Simulation summary

When the N$_{\mathrm{O}}$–In$_{\mathrm{Zn}}$ center in ZnO (charge +1, spin 1/2, about C1 symmetry, nucleus: Zn with 3 O at 1.96 to 1.99 Å and 1 N at 1.98 Å, 1.98 Å from the atom with the most spin) is calculated with r2SCAN on HSE06 geometries (remark: the isotropic part lacks core polarization), the isotropic ⁶⁷Zn hyperfine coupling a is -18.6 MHz and the axial ⁶⁷Zn hyperfine coupling b (A∥ = a + 2b) is -3.32 MHz.